Computed values

We ran PBEsol on WCo$_{2}$Ni$_{2}$Si$_{7}$ in R3m, rhombohedral and found that its volume per atom is 13 Å^3/atom. We ran SevenNet-l3i5 (machine-learned potential) on Li$_{2}$GeO$_{3}$ in Cmc2$_{1}$, orthorhombic and found that its E$_{form}$ is -2.0 eV/atom. We ran PBEsol on Hf1 Ni4 Si4 Sr1 in No. 12 (-3% biaxial strain in the (010) plane) and found that its volume per atom is 14 Å^3/atom. We ran vdW-DF2 on ZrTaNb$_{4}$N$_{6}$ in C2/m, monoclinic and found that its density of states N(E) averaged over approximately E$_{F}$ ± 0.4 eV is 0.319 states/eV per atom. We ran PBE on A-type Y2O3 in P-3m1 and found that its calculated minimum vertical band gap is 4.487 eV. In experiments on Y2O3 (Ia-3), the band gap is 5.6 eV (approximate). When Ni$_{2}$Cu$_{3}$Al in Pm, monoclinic (-1.2% (001) biaxial strain) is calculated with LDA, the density of states N(E) averaged over approximately E$_{F}$ ± 0.4 eV is 0.731 states/eV per atom, the spin polarization ratio near the Fermi energy is -28.67 % and the largest on-site spin moment is 0.375 Bohr magnetons. When CaPbF4 in P4/nmm is calculated with optB88-vdW, the conduction-band effective mass is 0.63 m_e. We ran HSE06 on zinc-blende ZnS in F-43m (-1.2% biaxial strain in the (001) plane) and found that its calculated minimum vertical band gap is 3.483 eV. When unstrained ZnS (zinc-blende, F-43m) is measured, the band gap is 3.67 eV (298 K, direct, optical absorption). When HfGeO4 in Cmmm is calculated with LDA, the conduction-band effective mass is 0.34 m_e. We ran PBE on TiVGe$_{4}$ in F222, orthorhombic (uniaxial strain ∥ [100]: -1.6%) and found that its volume per atom is 15 Å^3/atom. When InAl$_{2}$P$_{3}$ in P3m1, trigonal (uniaxial strain ∥ [1$\bar{1}$00]: +2%) is calculated with PBE, the total energy per atom referenced to zero strain is 2.988 meV per atom and the applied uniaxial stress (σ > 0 for tension) is 2.144 GPa. When GeBi$_{4}$Te$_{7}$ in P$\bar{3}$m1, trigonal is calculated with HSE03, the calculated band gap is 0.6 eV. Experiment gives GeBi4Te7 (P-3m1) a band gap of 0.21 eV (electrical resistivity). When TlYTe$_{2}$ in I4/mcm, tetragonal is calculated with r2SCAN, the calculated minimum vertical band gap is 1.462 eV. When 2H-WS$_{2}$ is calculated with rev-vdW-DF2, the conduction-band effective mass is 0.54 m_e. When Rb$_{6}$BiAs in P4/mmm, tetragonal (P = 6 GPa) is calculated with PBEsol, the conduction-band effective mass is 0.14 m_e. When Cs$_{2}$YAgCl$_{6}$ in Fm$\bar{3}$m, cubic (-1% (001) biaxial strain) is calculated with PBEsol, the volume per atom is 29 Å^3/atom.